Simulation summary

1. gallium monoarsenide, tin substitutional on gallium paired with an oxygen substitutional on arsenic, charge +1, spin 1/2, about C3v symmetry, nucleus: As with 4 Ga at 2.44 to 2.46 Å, 4.81 Å from the atom with the most spin, mean of 3 alike: PBEsol on HSE06 geometries (remark: this charge is never the stable one; rough, as it's sensitive to the k-mesh) CQ(⁷⁵As) -5.74 MHz